Calculated properties

rhombohedral SnO$_{2}$ (stannic oxide) (R32) by PBE => bulk modulus 23 GPa [experiment: SnO2 (cassiterite, P42/mnm): bulk modulus = 200 GPa (isothermal)]
monoclinic H$_{2}$PbFe$_{2}$As$_{2}$O$_{10}$ (C2/m), biaxially strained by -2% in the (100) plane by PBE => net magnetic moment μ 0.53 μ_B/atom
CoCu (R-3m), +0.75% uniaxial strain along [11-20] by LDA => net magnetic moment μ 0.77 μ_B/atom
orthorhombic AlGa$_{2}$InSb$_{4}$ (Pmm2), -2.4% biaxial strain in (001), no Poisson relaxation by PBEsol => computed smallest valence-to-conduction band gap at the same k-point 0.401 eV
Cd2SnZnO4 (Amm2), at 6 GPa by PBE+D3(BJ) => volume 13.1 Å3/atom
rhombohedral ZrHfC$_{2}$ (R$\bar{3}$m), under an applied pressure of 5 GPa by PBE => volume 12.5 Å3/atom
HfMoCN (P3m1) by MACE-MPA-0 (machine-learned potential) => elastic stiffness constant C$_{44}$ 85.56 GPa, Voigt-Reuss-Hill Poisson ratio ν$_{VRH}$ 0.304, polycrystalline longitudinal sound velocity 6.052 km/s, transverse acoustic velocity v$_{T}$ in polycrystalline form 3.211 km/s, Debye temperature from elastic constants 473.8 K
monoclinic FePS$_{3}$ (iron phosphorus trisulfide) (C2/m) by HSEsol (remark: not the ground state) => net magnetic moment μ 0.00 μ_B/atom
Pb2ZrNbO6 (P4/mmm), at 4 GPa by LAK => electronic density of states near the Fermi level (within about 0.2 eV) 0.444 states/eV per atom
orthorhombic Hf$_{2}$LaKO$_{6}$ (Amm2), under an applied pressure of 4 GPa by PBE0 => computed smallest valence-to-conduction band gap at the same k-point 6.117 eV
orthorhombic Ni$_{5}$PtCoMn (Immm) by PET-OMat-S (machine-learned potential) => formation enthalpy -0.09 eV per atom
monoclinic SnSiO$_{4}$ (C2), biaxially strained by +2.4% in the (010) plane by PBEsol => electron effective mass m* 0.64 mₑ
orthorhombic Na$_{4}$AgCl$_{5}$ (Immm), -4.5% biaxial strain in (001), no Poisson relaxation by PBEsol => average nearest-neighbour interatomic distance 2.656 Å, minimum first-shell distance around Cl 2.656 Å, d$_{max}$ from Cl to its first coordination shell 2.727 Å
ordered Ba0.5Ca0.5SnO3 (P4/mmm) by HSE06@PBE => computed energy band gap 2.99 eV
InCu7O4 (C2/m), +0.5% uniaxial strain along [001] by MACE-MPA-0+D3(BJ) (machine-learned potential) => strain-induced change in total energy 0.018 meV/atom, σ (uniaxial, tension positive) 0.076 GPa
GaSc3O6 (R3), -1% biaxial strain in the (0001) plane by PBEsol (remark: doubtful) => hole conductivity effective mass (directional harmonic mean) 3.003 mₑ